Calculated properties

Rb2CdU3S8 in R3m
functional: r2SCAN+rVV10
m* of holes parallel to the (001) plane: 14 m₀